DFT results

orthorhombic Ba₂Mg₅Ag₄ (space group Fmmm) by DFT-r2SCAN => optical absorption per unit volume of a small spherical particle in water between 400 and 700 nm 27 μm²/μm³, optical absorption per unit volume of a small spherical particle in water between 700 and 1350 nm 4.3 μm²/μm³
orthorhombic La₃RhAg (space group Cmcm) by DFT-r2SCAN => optical absorption per unit volume of a small spherical particle in water between 400 and 700 nm 21 μm²/μm³, optical absorption per unit volume of a small spherical particle in water between 700 and 1350 nm 5.6 μm²/μm³
CaMg4Zn (space group Pmma) by DFT-r2SCAN => optical absorption per unit volume of a small spherical particle in water between 400 and 700 nm 12 μm²/μm³, optical absorption per unit volume of a small spherical particle in water between 700 and 1350 nm 2.8 μm²/μm³
tetragonal YIrSn₃ (space group I4mm) by DFT-r2SCAN => optical absorption per unit volume of a small spherical particle in water between 400 and 700 nm 12 μm²/μm³, optical absorption per unit volume of a small spherical particle in water between 700 and 1350 nm 3.6 μm²/μm³